formula, space group, case, functional, remark, result, measured
Co6ZrGe3Si3, P-6m2, "+2.4% equibiaxial strain in (0001), other strain components zero", r2SCAN meta-GGA, "doubtful: the average over energy may be far from the value at the Fermi level itself, and can even change the other way", density of states within about 0.4 eV of the Fermi level 0.577 states/eV per atom, -
ZnCd3F8, -, sheet, DFT-LDA, -, electron affinity 5.1 eV, -
Zn2ZrTiO6, C2/m, "+2% biaxial strain in the (001) plane, other dimensions held", DFT (PBEsol), -, hole mass (harmonic mean over directions) 1.955 m_e, -
AlLiPBr, P63mc, lattice fixed to that of LiAlPCl, DFT (PBE), -, density of states within about 0.2 eV of the Fermi level 0.228 states/eV per atom, -
Mo2S3Te, P3m1, "P3m1 ordering, 14% unlike pairs", rev-vdW-DF2, -, volume 19 Å³/atom, -
zinc gallate spinel, -, -, PBEsol+D3, -, bulk modulus 195 GPa, bulk modulus 233 GPa (spinel)
TiSnSr2O6, P4/mmm, -, TPSS, doubtful, hole mass (harmonic mean over directions) 1.102 m_e, -
Ga2NP, Cm, -, DFT-LDA, doubtful: it includes the strain energy of another functional's geometry, formation energy -0.4 eV/atom, -
Ge5HfN8, I-4, -, r2SCAN meta-GGA, -, hole mass (harmonic mean over directions) 1.095 m_e, -
HgGeAsBi, R3m, -, DFT-LDA, -, formation energy 0.3 eV/atom, -
rock-salt cesium fluoride, -, -, HSE06@PBE, -, calculated smallest direct gap 7.588 eV, -
MgCaAsI, Pmm2, -, GW (G0W0 from PBE), -, calculated band gap 2.0 eV, -